First-principles data

compound, system, method, remark, result
α-cristobalite SiO2(101) with 4.9 single silanols per nm², "C atom (in C2H8GaHfO3; bonded to 3 H and Ga; one of 2 alike) of the adsorbed product of the step Hf-O-H* + GaMe3 → Hf-O-GaMe2* + CH4 (earlier: HfCl4 binds at O-H and loses Cl as HCl, then H2O replaces the grafted group's Cl with OH, releasing HCl (three times)), coverage 0.61 per nm²", r²SCAN on r²SCAN+rVV10 geometries, the product may have lower forms, ground-state partial charge on C from Bader analysis -0.41 e; q_Bader(C) with the core hole (hole charge included) -1.19 e; increase in the adsorbate's Bader electron population with the core hole (an overestimate of the charge transfer) 0.07; initial-state ΔBE(C 1s) range across like atoms (max − min) 0.17 eV
(2×2) phase of fcc-site O on Ir(111) at 1/4 ML coverage, "C atom (in C10H10Co2O4; bonded to O and Co, and to Ir of the surface) of reacted dicobalt hexacarbonyl tert-butylacetylene (split into C10H10Co2O4 (on Ir), CO (on Ir and O) and CO2 (with O from the slab, with no bond to the surface)), coverage = 0.98/nm2", r²SCAN on r²SCAN+rVV10 geometries, other products may be lower, ground-state partial charge on C from Bader analysis 0.83 e; q_Bader(C) with the core hole (hole charge included) 0.12 e; increase in the adsorbate's Bader electron population with the core hole (an overestimate of the charge transfer) 1.07